Computed values

With r²SCAN, we obtain for monoclinic Rh5RuSr3P6 (C2) an energy of formation of -1.07 eV/atom.

Calculations on tetragonal Au5Cu (P4/mmm) with r²SCAN yield an energy of formation of -0.02 eV/atom.

Calculations on rhombohedral ZrPbBa2O6 (R-3) with r²SCAN yield an energy of formation of -2.76 eV/atom.

With HSE06, we obtain for orthorhombic CuTlO (Cmcm) an energy of formation of -0.44 eV/atom.

Calculations on Y3MgN (Pm-3m) with r2SCAN+rVV10 yield an energy of formation of -0.85 eV/atom.

Calculations on hexagonal Ga2Mg (P-62m) with r²SCAN yield an energy of formation of -0.12 eV/atom. In experiments on Ga2Mg (phase not stated), the formation enthalpy is -34.2 kJ/mol (referred to solid Mg and solid Ga).

With r2SCAN+rVV10, we obtain for CaP3 (P-1) an energy of formation of -0.76 eV/atom.

With r2SCAN+rVV10, we obtain for cubic ordered Cs0.5K1.5Se (Pn-3m) an energy of formation of -1.25 eV/atom.